Calculated properties

Nb₂FeB₂ (space group P4/mbm) by DFT (r2SCAN) -> energy by which the lowest altermagnetic ordering is favored over its best non-AM competitor 20.8 meV per magnetic atom, average altermagnetic spin splitting 0.041 eV, maximum altermagnetic spin splitting 0.34 eV, current spin polarization along the optimal direction 0.00 %